First-principles data

1. amorphous 4:2:3 indium-gallium-zinc oxide, nearest metal to an H on metal at an O vacancy holding one H (charge -1; with two electrons trapped on metals): HSE06 on r²SCAN geometries (remark: such values missed their lab check; a learned potential made the glass; some sites may ionize in a larger cell; some sites include a lasting rearrangement of the glass; most sites are probably less stable than at charge +1) mean abs(C_Q) of ⁷¹Ga for 8 sites with Ga as that atom 23.0 MHz, min abs(C_Q) of ⁷¹Ga for 8 sites with Ga as that atom 15.9 MHz, highest gallium-71 quadrupolar coupling magnitude C_Q across 8 sites where the atom is gallium 31.1 MHz, ⁷¹Ga NMR C_Q magnitude spread (1σ, 8 sites where that atom is Ga) 5.7 MHz
2. amorphous In-Ga-Zn oxide (In:Ga:Zn = 1:2:1), nearest metal to an H on metal at interstitial H (charge -1): HSE06 on r²SCAN geometries (remark: such values missed their lab check; a learned potential made the glass; most sites include a lasting rearrangement of the glass; most sites probably have a lower form) mean abs(C_Q) of ⁷¹Ga for 15 sites with Ga as that atom 22.5 MHz, min abs(C_Q) of ⁷¹Ga for 15 sites with Ga as that atom 4.1 MHz, highest gallium-71 quadrupolar coupling magnitude C_Q across 15 sites where the atom is gallium 35.0 MHz, ⁷¹Ga NMR C_Q magnitude spread (1σ, 15 sites where that atom is Ga) 9.0 MHz, mean ⁷¹Ga NQCC magnitude C_Q, averaged over the 7 sites bonded to 3 O and 1 H 21.8 MHz, mean ⁷¹Ga NQCC magnitude C_Q, averaged over the 8 sites bonded to 4 O and 1 H 23.0 MHz
3. amorphous In-Ga-Zn oxide (In:Ga:Zn = 2:3:1), metal with a share of the trapped electrons at interstitial H (charge -1; with two electrons trapped on metals): r2SCAN (remark: such values missed their lab check; a learned potential made the glass; some sites may ionize in a larger cell; some sites aren't minima in HSE06; most sites include a lasting rearrangement of the glass; most sites are probably less stable than at charge +1) mean abs(C_Q) of ⁷¹Ga for 20 sites with Ga as that atom 22.8 MHz, min abs(C_Q) of ⁷¹Ga for 20 sites with Ga as that atom 10.1 MHz, highest gallium-71 quadrupolar coupling magnitude C_Q across 20 sites where the atom is gallium 38.4 MHz, ⁷¹Ga NMR C_Q magnitude spread (1σ, 20 sites where that atom is Ga) 7.2 MHz